* N_O near the interface of an a-SiO<sub>2</sub> layer on a-InGaZnO<sub>4</sub> (model #2), depth in a-InGaZnO<sub>4</sub> = 3.5 Å, relative to interface 1: HISS (remark: one site in one model; a metastable level in HSE06; the glass itself may hold the carrier; includes a wider rearrangement of the stack; an unsure charge correction; the same calculation in HSE06 missed its lab check) ε(+5/+4) − E<sub>VBM</sub>, a-InGaZnO<sub>4</sub> 3.21 eV, ε(+3/+1) − E<sub>VBM</sub>, a-InGaZnO<sub>4</sub> 3.06 eV
* stibnite (Sb<sub>2</sub>S<sub>3</sub>), Cr<sub>Sb</sub>, 4c Wyckoff site, 5 S neighbors, mean distance 2.70 Å: HSE06 distance between Cr and its nearest neighbor S in the 0 charge state 2.27 Å, magnitude of the Cr displacement from its lattice site for defect charge 0 0.40 Å, distance between Cr and its nearest neighbor S in the -1 charge state 2.49 Å, magnitude of the Cr displacement from its lattice site for defect charge -1 0.29 Å, distance between Cr and its nearest neighbor S in the -2 charge state 2.36 Å, magnitude of the Cr displacement from its lattice site for defect charge -2 0.35 Å
* single In atom adsorbed at a close-packed step of Au(100): transition-state theory on PBEsol with r2SCAN+rVV10's prefactor (remark: the same calculation in r2SCAN+rVV10 missed its lab check on barriers) rate constant k(25 °C) per path for hops along the step's lower edge 1.1e+07 s⁻¹, rate constant k(100 °C) per path for hops along the step's lower edge 1.3e+08 s⁻¹, rate constant k(250 °C) per path for hops along the step's lower edge 2.3e+09 s⁻¹, rate constant k(400 °C) per path for hops along the step's lower edge 1.1e+10 s⁻¹
* NiSi (#62), pair of off-center substitutional O atoms on Ni sites, MnP structure, 96-atom host supercell: RPBE on rescaled r2SCAN geometries (remark: not checked against measurements; may include binding to the vacancy beside O; the two sharing one site, which wasn't tried, may be lower) E<sub>bind</sub> for the most energetically favourable geometry found (positive if bound) 1.472 eV
* reaction Ti(CH3CH(CH3)O)4* → Ti(CH3CH(CH2)O)(CH3CH(CH3)O)3* + H* on Si/Ti-terminated C54-TiSi2(131) (axes a < b < c): rev-vdW-DF2 d(C–H) at the transition state for the bond being cleaved 1.66 Å, magnitude of the imaginary frequency at the transition state in the rigid-slab approximation 859 1/cm, net Bader charge on the adsorbate in the activated complex -0.98 e, ZPE difference between transition state and initial state -0.18 eV
* HfSiO4 (I41/amd), Si on Hf's site, net spin 0 μB at charge 0 and 1 μB at charge -1: DD-r2SCAN (remark: such values missed their lab check) structural relaxation energy of the q = 0 state from the atomic positions of the q = -1 state 2.45 eV, Huang–Rhys factor in charge state 0, starting from the geometry of charge state -1 52, effective harmonic phonon energy of the q = 0 potential energy curve in the 0/-1 configuration coordinate diagram 44 meV, structural relaxation energy of the q = -1 state from the atomic positions of the q = 0 state 2.18 eV, Huang–Rhys factor in charge state -1, starting from the geometry of charge state 0 85, effective harmonic phonon energy of the q = -1 potential energy curve in the 0/-1 configuration coordinate diagram 23 meV
* Si(111), with one H on each top Si atom, ordered monolayer of the alkene C8H7F9 (Si-H* + R-CH=CH2 → Si-CH2CH2R*, R = 1H,1H,2H,2H-perfluorohexyl), 2.61 molecules per nm², 1 per cell: BEEF-vdW on rev-vdW-DF2 geometries (remark: this kind of calculation missed its lab check; such changes were mostly too negative) change in work function after coating, taken as the vacuum-level step with band bending neglected 0.01 eV
* reaction WH2Cp2(g) + 4/3 (CH3)2NNH2(g) → W(s) + 2 cyclo[CH2CH2CH2CHCH](g) + 4/3 CH3NCH2(g) + 2/3 N2(g): optB88-vdW//rev-vdW-DF2 (remark: this method missed its lab check, putting depositions too far uphill) ΔE<sub>elec</sub> of reaction -1.95 eV, thermodynamic driving force as ΔG of reaction at 200 °C, each gas at 1 bar -3.35 eV, thermodynamic driving force as ΔG of reaction at 300 °C, each gas at 1 bar -3.64 eV, thermodynamic driving force as ΔG of reaction at 400 °C, each gas at 1 bar -3.92 eV
* thermal ALD, Ni(CH2CHCH2)Cp/O<sub>2</sub>/NH<sub>3</sub>, Ni on Ni(111), doses: 10 Pa for 2 s then 100 Pa for 10 s then 100 Pa for 10 s, with 5 s purges: a mean-field microkinetic model on r2SCAN+rVV10//rev-vdW-DF2 (worse than guessing on published processes) (remark: this model missed its lab check; the model has no sink for the precursor's carbon, so any that stays limits growth; saturation is unsure, as dense layers rebuild the surface; near this end, the cycles swing, perhaps falsely, and their mean is taken) minimum ALD-window substrate temperature (50–400 °C scanned) 250 °C
* C-type Y<sub>2</sub>O<sub>3</sub>, Al<sub>Y</sub>, charge +2, C2 symmetry, local vibrational mode: the 2nd highest of 2, mainly a stretch of O-Al: PBEsol at r2SCAN's lattice (remark: its lab check passed, but had no case like this; may lie within the host's longitudinal optical band) harmonic frequency ω 599 1/cm
* reconstructed clean monoclinic HfO<sub>2</sub>(001) after O → 2 F replacement at a density of 8.5 per nm², recoil ejection of HfF from the surface, HfF launched outward along the surface normal with 6.349 eV, all its atoms at one velocity, 1 Hf-O and 5 Hf-F surface bonds, Hf 1.57 Å below the highest atom, 1.06 nm² cell at 0 K, single run, the outgoing fragment being the kicked atoms with any ligands still hanging on, minus any that broke away: r2SCAN molecular dynamics (remark: may be off, as the trajectory didn't conserve energy well) force pulling the departing fragment back at t = 310.56 fs 0.49 eV/Å, force pulling the departing fragment back at t = 391.56 fs -0.31 eV/Å
* hexagonal La<sub>2</sub>O<sub>3</sub> (#164), Y<sub>La</sub>-Y<sub>La</sub>, charge 0, atom: O with 2 Y at 2.24 to 2.33 Å and 2 La at 2.35 Å, 2.2 Å from the defect: r²SCAN ground-state partial charge on oxygen from Bader analysis -1.39 e, Bader charge difference Δq of O (defective minus pristine crystal) -0.03 e
* Si–N bond cleavage in water of the SiON model cluster Si(OSiH<sub>3</sub>)<sub>2</sub>(NH<sub>2</sub>)–NHSiH<sub>3</sub> by OH⁻ accompanied by N(CH<sub>3</sub>)<sub>4</sub>⁺, 3 additional explicit water molecules, 1 M preassociated etchant, associative pathway: r2SCAN-D4/SMD//B3LYP-D4 (remark: this method missed its lab check) reactant-complex free energy at 25 °C, referenced to the free reactants 28.0 kJ/mol, ΔG of TS1 for Si-O bond formation at 25 °C with respect to the separate reactants 44.4 kJ/mol, ΔG(INT) vs. separated reactants (adduct, 25 °C) 2.2 kJ/mol, free energy of the second transition state (Si–N bond breaking and 2 hydrogen transfers) with respect to the isolated reactants at 25 °C 24.6 kJ/mol, relative free energy of the product complex (PC) at 25 °C, with the sum of the isolated reactants set to zero -42.0 kJ/mol
* B at the Cu/β-Si<sub>3</sub>N<sub>4</sub> coincidence phase boundary, (111) plane of Cu against (0001) plane of β-Si<sub>3</sub>N<sub>4</sub>, Γ = 1/0.50 atoms/nm², 9:1 interface supercell, twisted by 0°, Si<sub>3</sub>N<sub>4</sub> lattice strained -0.3% and -0.3%: r²SCAN (remark: not checked against measurements; an idealized interface, with no sites tried inside the Si3N4; the fracture surfaces are metastable; may not be fully relaxed; the conductor would break within itself first; holds only for this coverage, as the guest rebuilds the face; includes a transfer of charge that parted faces wouldn't have) E<sub>seg</sub>,FS (interstitial site in bulk Cu, solute on the Si<sub>3</sub>N<sub>4</sub> fracture surface, negative if favourable) -3.03 eV
* amorphous phase of TiSi<sub>2</sub>O<sub>6</sub>, reaction Ti-O + NH3 → Ti-NH2 + H-O of one molecule with one Ti-O bond, single typical site, bond length 1.79 Å, target Ti coordination: 4 O, leaving O coordination: 1 Si and 1 Ti, angle to the bond at O: 129°: r2SCAN on r2SCAN+rVV10 geometries (remark: barely checked against measurements; a learned potential made the glass; other bonds change too; probably about 0.2 eV too low, to judge by coupled cluster on molecules; the search is unsure in glasses with a metal; includes the molecule's move from another atom, where it may react more easily; the attacked bond doesn't fully break) E<sub>act</sub> with respect to the molecule's most favorable state next to the bond 2.15 eV
* Si/Ti-terminated Ti<sub>5</sub>Si<sub>3</sub>(0001) with one Si atom 2.6 Å below the surface replaced by Zr: RPBE on rescaled rev-vdW-DF2 geometries (remark: the same calculation in rev-vdW-DF2 missed its lab check on pure metals) formation energy of substitutional Zr on the Si site (referenced to the elemental solids) 3.55 eV, segregation energy E<sub>seg</sub> with respect to the same type of site at a depth of 5.1 Å (negative if this site is favoured) -0.32 eV
* Ge (#227), ordered In-for-Ge substitution (1 per 16 Ge sites), Ge<sub>15</sub>In (F-43m), uncharged cell, pure shear stress on (111) along [11-2], other stresses zero: r²SCAN length of the most stretched Ge–Ge bond at 0% shear strain 2.453 Å, length of the most stretched Ge–Ge bond at 1.4% shear strain 2.456 Å, length of the most stretched Ge–Ge bond at 3.5% shear strain 2.461 Å, length of the most stretched Ge–Ge bond at 7% shear strain 2.469 Å, length of the most stretched Ge–Ge bond at 10.5% shear strain 2.479 Å, length of the most stretched Ge–Ge bond at 14% shear strain 2.489 Å
* clean amorphous Al<sub>2</sub>O<sub>3</sub> surface, ligand transfer O* + NbCl5 → O-NbCl4* + Cl*, which hands Cl to a top Al atom (originally bonded to 3 O), cell area 1.11 nm²: r2SCAN+rVV10 (remark: not checked against measurements; a higher saddle may lie on the way; a ligand has nearly transferred in the adsorbed state; one patch of a glass that a learned potential made) intrinsic activation energy (relative to the adsorbed reactant) 0.81 eV
* gaseous SbOBr2, name: dibromooxoantimony: G0W0@ωB97X-D3(BJ)//ωB97X-D3(BJ) (remark: not checked against measurements) vertical ionization energy from occupied level 7 (counted from the HOMO, degenerate levels as one) 12.1 eV, vertical ionization energy from occupied level 8 (counted from the HOMO, degenerate levels as one) 12.3 eV, vertical ionization energy from occupied level 9 (counted from the HOMO, degenerate levels as one) 12.4 eV, vertical ionization energy from occupied level 10 (counted from the HOMO, degenerate levels as one) 13.3 eV, vertical ionization energy from occupied level 11 (counted from the HOMO, degenerate levels as one) 13.5 eV, vertical ionization energy from occupied level 12 (counted from the HOMO, degenerate levels as one) 13.8 eV
* a-Ga-Zn-O (cation ratio Ga:Zn = 1:1), O atom (bonded to 1 Ga and 2 Zn at 1.82 to 1.96 Å), defect-free quenched configuration #4: r²SCAN (remark: such values missed their lab check; a learned potential made the glass) nuclear quadrupole coupling constant C_Q of ¹⁷O 5.11 MHz, asymmetry parameter η of the electric field gradient tensor 0.48
* bare Ir(111), ordered monolayer of the phosphonic acid C11H25O4P (R-PO(OH)2 → RPO3H* + ½ H2, R = 11-hydroxyundecyl): r2SCAN+rVV10 on rev-vdW-DF2 geometries (remark: this kind of calculation missed its lab check) energetically most favorable coverage on a per-molecule basis (out of 3.93, 4.49 and 5.24) 3.93 molecules/nm²
* a-In-Ga-O (cation ratio In:Ga = 1:1), In atom (with a share of the trapped electrons; neighbours O at 2.09, 2.14 and 2.15 Å; nearest metal Ga at 2.60 Å; 1.66 Å from the defect) at an O vacancy with one H 2.1 Å away (charge -1; as H on metal; the missing O was bonded to 3 Ga; the metals nearest to the vacant site are Ga at 1.7 Å, In at 1.7 Å, Ga at 2.7 Å, Ga at 3.3 Å and Ga at 3.4 Å): HSE06 ΔSCF on r2SCAN geometries (remark: not checked against measurements; a learned potential made the glass; metals trap two of the electrons, and in HSE06 such forms are almost never as stable as charge +1; includes a lasting rearrangement of the glass; without the cell's charged background, about 0.2 eV higher per unit of positive charge) In 3d binding energy relative to the average for indium in the defect-free film 0.21 eV
* gaseous Cr(C6H6), name: (benzene)chromium: binary-encounter-Bethe (BEB) theory on G0W0 levels//ωB97X-D3(BJ) (remark: not checked against measurements) maximum of the total ionization cross section σ<sub>ion</sub>(E) for electron collisions 20.3 Å², position of the maximum in the electron ionisation cross-section 70 eV
* bare Al(111), ordered monolayer of the phosphonic acid C6H7O3P (R-PO(OH)2 → RPO3* + H2, R = phenyl): rev-vdW-DF2 (remark: not checked against measurements; a thicker slab binds a little more weakly; a small difference, which magnifies errors) differential reaction energy per molecule from 3.63 to 4.15 molecules/nm² (negative = favorable) -3.7 eV
* gaseous Ti(SiH3)(NMe2)3⁻, doublet, anion of: tris(dimethylamido)(silyl)titanium: ωB97X-D3(BJ) stockholder (Hirshfeld) charge on Ti 0.34 e, Hirshfeld group charge q(silyl) -0.41 e, least positive Hirshfeld partial charge on a dimethylamido (NMe2) ligand -0.32 e, highest Hirshfeld charge on an NMe2 ligand -0.29 e, Hirshfeld spin population ρ<sub>spin</sub>(Ti) 0.89, integrated Hirshfeld spin density on the silyl group 0.03
* MoF<sub>4</sub>(ads) → MoF<sub>3</sub>(ads) + F(ads) on Mo<sub>3</sub>Si(110) (Si termination, Si precoverage 17.7 nm⁻²), A = 1.35 nm²: rev-vdW-DF2 (remark: this method missed its lab check on clean surfaces' barriers; the surface itself rearranges; the search may have missed a lower arrangement of the layer; no saddle, as the path falls straight to the products; the top lies below the separated reactants or products) E<sub>a</sub> along the proposed path (from the adsorbed reactant) -0.08 eV
* SiH<sub>2</sub>I adsorbed on the F-precovered (14.5 nm⁻²), Si-terminated (112) surface of tetragonal MoSi<sub>2</sub>, A = 1.24 nm²: RPBE//rev-vdW-DF2 (remark: the same calculation in rev-vdW-DF2 missed its lab check on clean surfaces; the surface itself rearranges; the layer rearranges into a higher form than its reference, and a lower one may exist; the layer has a lower arrangement that the search missed; may include a further rebuilding of the surface) formation energy referenced to gas-phase SiH<sub>4</sub>, HI and H<sub>2</sub> 0.42 eV, E<sub>ads</sub> − E<sub>ads</sub>(clean surface), positive if weaker 1.55 eV
* amorphous mixed oxide of indium, gallium and zinc in the atomic proportions 1:4:1, Ga atom (bonded to 4 O; 2.52 Å from the defect) at interstitial H (charge -1; as a hydroxyl; nearest metals Ga at 2.5 Å, In at 2.7 Å, In at 2.8 Å, In at 3.2 Å and Ga at 3.2 Å): r²SCAN (remark: not checked against measurements; a learned potential made the glass; metals trap two of the electrons, and in HSE06 such forms are almost never as stable as charge +1; without the cell's charged background, about 0.2 eV higher per unit of positive charge; with the core hole its sign may differ) Ga 1s binding energy shift in the initial-state approximation, relative to the Ga mean in the pristine film -0.05 eV, initial-state contribution to the Ga 1s binding energy shift, referenced to the same atom with no defect present -0.02 eV
* β-Si<sub>3</sub>N<sub>4</sub>(0001) slab with 6.0 NH<sub>2</sub> and 6.0 NH surface sites per nm², reaction N-H* + Ge(OMe)4 → N-Ge(OMe)3* + MeOH (first ligand exchange), simulation cell of area 1.50 nm²: r2SCAN+rVV10 TS bond length of the new H-O bond 1.24 Å, TS bond length of the new Ge-N bond 1.91 Å, TS bond length of the scissile N-H bond 1.26 Å, TS bond length of the scissile Ge-O bond 2.19 Å, lower limit of the transition-state imaginary vibrational frequency 976 1/cm
* Rh (Fm-3m), free-standing 1.21 nm thick (110) film, 9 atomic layers, with 9.8 H atoms/nm² adsorbed in an ordered layer on the top face, 300 K, current along [1-10]: RPBE on rescaled r2SCAN geometries (remark: not checked against measurements; functionals differ widely on its moments) ballistic conductance per unit width at E − E<sub>F</sub> = -0.2 eV 24.9 G₀/nm, ballistic conductance per unit width at E − E<sub>F</sub> = -0.1 eV 23.9 G₀/nm, ballistic conductance per unit width at E − E<sub>F</sub> = +0.1 eV 24.2 G₀/nm, ballistic conductance per unit width at E − E<sub>F</sub> = +0.2 eV 27.2 G₀/nm
* surface-bound NiN on aluminum-terminated NiAl(100): r2SCAN+rVV10//rev-vdW-DF2 (remark: the same calculation in rev-vdW-DF2 missed its lab check) ΔE<sub>f</sub> (vs. Ni(s), NH<sub>3</sub>(g), H<sub>2</sub>(g)) 0.37 eV
* a parallel bilayer of WSi2N4 with its upper layer shifted 1/6 of the cell's long diagonal from AbBcBbA AbBcBbA stacking, under a vertical pressure of 4 GPa, sites lettered from the bottom, anions in capitals, AbBcBbA BcCaCcB is at 1/3: r2SCAN+rVV10 (remark: not checked against measurements) energy (enthalpy) relative to AbBcBbA BcCaCcB stacking 79.94 meV per unit cell, interlayer distance between facing atomic planes 2.949 Å, electrostatic potential difference (vacuum above minus vacuum below) 60.7 mV